Simulation summary

[HSE] alpha-Al2O3 in R-3c, point defect C_i, charge +1, spin 1/2, about C1 symmetry, nucleus: Al with 6 O at 1.82 to 2.11 Å, 2.77 Å from the atom with the most spin (remark: this charge is never the stable one): quadrupole coupling constant CQ(²⁷Al) = 5.24 MHz, quadrupolar asymmetry parameter ηQ = 0.74, net spin within the atom's Voronoi cell = 0.007 electrons, Ns↑ − Ns↓ in the atom's PAW sphere = 0.003 electrons, site-projected net spin of p character (PAW sphere) = 0.002 electrons, d-projected spin magnetization within the atom's PAW sphere = 0.001 electrons
[r2SCAN-D4//ωB97X-D3(BJ)] gas-phase electron-impact dissociative ionization e + MoBr2(CO) → MoBr(CO)⁺ + Br + 2e (remark: not checked against measurements): 0 K thermochemical limit for the reaction = 11.13 eV
[r2SCAN-D4/SMD//B3LYP-D4 with no outer waters] Cl⁻ coordination to aqueous [TiCl2(H2O)4]²⁺ forming [TiCl3(H2O)3]⁺ and releasing H2O (remark: the same calculation in ωB97M-V/SMD missed its lab check; the method's mean absolute error on like measurements is 8.8 log units): log10 of the association constant at 25 °C = 16.5
[rev-vdW-DF2] TiSi(210) slab (bulk axes b < c < a) with a layer of I adatoms on its Si-terminated surface, 0.97 nm² cell: work function at an adsorbate density of 5.1 nm⁻² = 5.06 eV, average net Bader charge on each adsorbate at 5.1 nm^-2 = -0.42 e, work function at an adsorbate density of 6.2 nm⁻² = 4.95 eV, average net Bader charge on each adsorbate at 6.2 nm^-2 = -0.41 e, work function at an adsorbate density of 7.2 nm⁻² = 4.98 eV, average net Bader charge on each adsorbate at 7.2 nm^-2 = -0.39 e
[PW6B95-D3(BJ)//ωB97X-D3(BJ)] gas-phase reaction MoOF4 + cyclo[OSiH2OSiH2OSiH2OSiH2] → MoO(OSiH2OSiH2OSiH2OSiH2F)F3, second reactant: a molecular model of a siloxane ring of four Si; surface modeled: silica (remark: not checked against measurements; the new group bends back onto the metal, which a surface may not allow): enthalpy of reaction at 298 K = -81.3 kJ/mol
[HSE] rutile (TiO2), point defect Ga_Ti, charge 0, spin 1/2, about C1 symmetry, nucleus: O with 3 Ti at 1.93 to 2.02 Å, 2.75 Å from the atom with the most spin, mean of 2 alike: smallest-magnitude principal value of the ¹⁷O hyperfine tensor = -1.16 MHz, ¹⁷O A-tensor eigenvalue of intermediate magnitude = -1.43 MHz, principal component of A(¹⁷O) with the largest absolute value = -15.7 MHz, core-polarization contribution to the ¹⁷O isotropic hyperfine coupling constant = 3.92 MHz
[scalar-relativistic r2SCAN] two-atom system of uncharged Hg and Bi in free space, lowest electronic state found, relative to the separate atoms (remark: not checked against measurements; lacks spin-orbit coupling, which matters here): interatomic potential at 2 Å = 6.092 eV, interatomic potential at 2.2 Å = 2.577 eV, interatomic potential at 2.4 Å = 1.101 eV, interatomic potential at 2.6 Å = 0.309 eV, interatomic potential at 2.8 Å = -0.014 eV, interatomic potential at 3 Å = -0.125 eV
[r²SCAN] interstitially incorporated Pd in amorphous W2N, relaxed from the largest voids, mean over sites (remark: a learned potential made the glass): atoms-in-molecules (AIM) charge on Pd at the saddle of the easiest diffusion jump = -0.25 e, atomic volume of Pd from Bader analysis, saddle point of the easiest hop = 16.7 Å^3, Pd magnetic moment at the saddle point of the easiest hop = 0.0 μB, closest-atom distance from Pd at the transition state of the lowest-barrier diffusion hop = 2.25 Å
[GGA-PBEsol] copper at the coincidence-lattice interface of rhodium (111) with the oxygen-terminated (0001) face of α-quartz SiO2, one solute atom per 0.81 nm², matched at 13:4 surface cells, rotated by 13.9°, SiO2 strained by -1.5% and -1.5% (remark: the same calculation in r2SCAN missed its lab check; an idealized interface, with no sites tried inside the SiO2; the fracture surfaces are metastable; the bare oxygen-rich face may have a lower form): ΔW_sep per solute atom (Rice-Wang), solute on the Rh fracture surface, negative for embrittlement = -0.74 eV
[transition-state theory on rev-vdW-DF2//r2SCAN+rVV10] hydroxylated α-cristobalite SiO2(101) with 4.9 single silanols per nm², reaction O-Zr(C5H5)(NMe2)2* + O3 → O-Zr(C5H5)(NMe2)(NMeCH2-OOOH)* (oxidant's insertion; following O-H* + ZrCp(NMe2)3 → O-Zr(C5H5)(NMe2)2* + HNMe2; the grafted Zr is bonded to one O of the surface), 1.63 nm² cell (remark: not checked against measurements; a lower path may exist; an electron probably moves on adsorption; one determinant describes ozone poorly; the surface has already gained unpaired spins): base-10 logarithm of the rate constant (s⁻¹) at 100 °C, with the adsorbed state as the initial state = 8.1, base-10 logarithm of the rate constant (s⁻¹) at 200 °C, with the adsorbed state as the initial state = 8.9, base-10 logarithm of the rate constant (s⁻¹) at 300 °C, with the adsorbed state as the initial state = 9.5, base-10 logarithm of the rate constant (s⁻¹) at 400 °C, with the adsorbed state as the initial state = 9.9
[r2SCAN+rVV10//rev-vdW-DF2] the reaction SiF* → F* + Si* on Si-terminated NiSi2(111) (remark: the same calculation in rev-vdW-DF2 missed its lab check): reaction barrier measured from the adsorbed reactant = 0.55 eV
[r²SCAN] InGaZnO4 with an amorphous structure, Ga atom (bonded to 4 O; 3.67 Å from the defect) at an O vacancy holding one H (charge -1; as H on metal; the missing O was bonded to 1 In, 1 Ga and 1 Zn; nearest metals In at 1.6 Å, Ga at 1.7 Å, Zn at 2.5 Å, Zn at 2.7 Å and Ga at 3.7 Å) (remark: such values missed their lab check; a learned potential made the glass; metals trap two of the electrons, and in HSE06 such forms are almost never as stable as charge +1): ⁷¹Ga quadrupole coupling C_Q (eQV_zz/h) = -13.2 MHz, ηQ = 0.68
[r2SCAN ΔSCF on r2SCAN+rVV10 geometries] Si(100)-(2×1), with one H on each dimer atom, C atom (in C5H9O2; bonded to H and 2 C) of reacted acetylacetone (enol) (turned into C5H9O2 (with H from the slab, on Si)), coverage 0.85 per nm² (remark: not checked against measurements; other products may be lower): BE(C 1s) − BE(C 1s of C bonded to H and 2 C in Hacac gas) = -1.81 eV, initial-state part of the C 1s shift (relative to C bonded to H and 2 C in gaseous Hacac) = -0.26 eV, final-state (screening) part of the C 1s shift (relative to C bonded to H and 2 C in gaseous Hacac) = -1.55 eV
[DD-PBE0 on HSE06 geometries] Ga1 N1, point defect Ga_N, charge +3, spin 1/2, about Cs symmetry, nucleus: N with 4 Ga at 1.93 to 1.96 Å, 2.91 Å from the atom with the most spin, mean of 2 alike (remark: this charge is never the stable one): a_iso(¹⁴N) = 24.6 MHz, nitrogen-14 anisotropic hyperfine parameter (A∥ − a)/2 = 4.83 MHz, quadrupolar coupling constant CQ for nitrogen-14 = 0.45 MHz, net spin within the atom's Voronoi cell = 0.096 electrons
[ωB97M-V//r2SCAN+rVV10] Ta(NMe2)5 adsorbed on fluorinated monoclinic ZrO2(-111), with 18.0 F per nm², coverage 0.75 per nm², intact (remark: not checked against measurements; the surface is metastable, as it has a lower form; a bond of the surface opens): energy of adsorption, negative when adsorption is favorable = -1.82 eV
[optB88-vdW//rev-vdW-DF2] reaction Ti(N(CH3)2)2Cl2* → Ti(N(CH3)2)2Cl* + Cl* on Si-terminated C54-TiSi2(111) (remark: this method puts whole depositions too far uphill): reaction energy with each species adsorbed separately = 0.56 eV
[harmonic transition-state theory on rev-vdW-DF2] dissociation of adsorbed CH2C(C)CH2 into adsorbed CH2C(C)CH and H on Ru(10-15) (remark: this method missed its lab check on barriers): log10 of the forward rate constant in s⁻¹ at 200 °C = 1.8, log10 of the forward rate constant in s⁻¹ at 300 °C = 3.8, log10 of the forward rate constant in s⁻¹ at 400 °C = 5.3, log10 of the reverse rate coefficient in s⁻¹ per surface site at 300 °C, for unit coverages of the reacting species = 7.6
[r2SCAN+rVV10] AlN(10-10) with 1 ML NH2 atop surface Al and 1 ML H atop surface N (one per site), band of the antisymmetric N-H stretch of hydrogen-bonded NH2 bonded to Al (one mode per cell) at the reacting site after the step N-H* + Hf(NMe2)4 → N-Hf(NMe2)3* + HNMe2, 0.9 nm² cell (remark: not checked against measurements; noisy force constants; the product may have lower forms): infrared intensity I⊥ (per cell, field perpendicular to the surface plane) = 5.7 km/mol
[r²SCAN] amorphous In-Ga-Zn oxide (In:Ga:Zn = 1:3:2), O atom (bonded to 1 In, 1 Ga and 2 Zn; 3.98 Å from the defect) at an O vacancy holding one H (charge +1; as H on metal; the missing O was bonded to 1 In and 2 Ga; nearest metals Ga at 1.9 Å, Ga at 1.9 Å, In at 2.7 Å, Zn at 3.4 Å and In at 3.5 Å) (remark: not checked against measurements; a learned potential made the glass; without the cell's charged background, about 0.2 eV higher per unit of positive charge; with the core hole its sign may differ): initial-state ΔBE(O 1s) vs. the O mean in the defect-free film = -0.01 eV, O 1s BE shift (initial state only, same atom, defective minus pristine) = 0.07 eV
[r2SCAN+rVV10] (110) face of germanium capped with hydrogen atoms, reaction SnCl2(g) + H* → SnHCl2* (insertion in a surface bond) at a surface Ge atom, 1.36 nm² cell: R(Sn-Ge) in the transition-state geometry, new bond = 2.76 Å, R(Sn-H) in the transition-state geometry, new bond = 1.87 Å, transition-state interatomic distance of the Ge–H bond broken in the reaction = 2.28 Å, lower bound on ν_imag at the transition state = 256 cm^-1
[DFT-LDA] 5-layer WSe2 slab with the stacking sequence AbA-BaB-AbA-BaB-AbA, sites lettered from the bottom, anions in capitals (remark: not checked against measurements): a (fixed at the monolayer value) = 3.252 Å, electrostatic potential jump from the vacuum below to the vacuum above = 0.0 mV, OOP 2D polarization (positive when pointing up) = 0.000 pC/m
[rev-vdW-DF2] CH3NCH on the mixed silicon/titanium-terminated Ti5Si3 (0001) surface (remark: this method missed its lab check; the program warned about an electronic state): reaction energy to form it from the gases CH4, NH3 and H2 = 0.02 eV
[r2SCAN+rVV10//rev-vdW-DF2] the reaction Al(CH3CH(CH2)CH3)2(Cp)* → Al(CH3CH(CH2)CH3)(Cp)* + CH3CH(CH2)CH3* on Al/Ir-terminated IrAl(110) (remark: the same calculation in rev-vdW-DF2 missed its lab check): reaction barrier measured from the adsorbed reactant = 0.41 eV, transition-state energy relative to the gas-phase reactant = -3.49 eV
[optB88-vdW//rev-vdW-DF2] the reaction Ir(EtCp)(CO)* → Ir(CO)* + (EtCp)* on Ir(111) (remark: this method puts whole depositions too far uphill): reaction energy with each species adsorbed separately = 0.37 eV